Calculated properties

amorphous form of Ga$_2$O$_3$, Ga atom (neighbours O at 1.87, 1.89, 1.92, 1.94 and 2.06 Å; nearest metal Ga at 2.89 Å; 4.52 Å from the defect) at an O vacancy (charge +1; the missing O was bonded to 2 Ga; nearest metals Ga at 1.9 Å, Ga at 2.9 Å, Ga at 3.1 Å, Ga at 3.4 Å and Ga at 3.5 Å) by r²SCAN (remark: not checked against measurements; a learned potential made the glass; this method's Ga and In couplings were 30 to 70% too small in two measured radicals; the isotropic part lacks core polarization; this form is never the stable one in HSE06) -> ⁶⁹Ga isotropic HFC constant 37.2 MHz, principal ⁶⁹Ga hyperfine coupling constant of smallest magnitude 36.1 MHz, principal value of A(⁶⁹Ga) with the second-largest magnitude 36.6 MHz, ⁶⁹Ga hyperfine tensor eigenvalue of greatest magnitude 38.9 MHz
AlN (wurtzite), Sc content 50% of cation sites, (0001) film with ε$_{xx}$ = ε$_{yy}$ = 0% in the film plane, one Al$_{24}$Sc$_{24}$N$_{48}$ SQS supercell, all dipoles reversed together via the layered hexagonal structure by r²SCAN (remark: not checked against measurements) -> transition-state energy for polarization switching, relative to the initial polar state 100.6 meV per formula unit, total energy change on polarization reversal with the dopant configuration frozen 2.4 meV per formula unit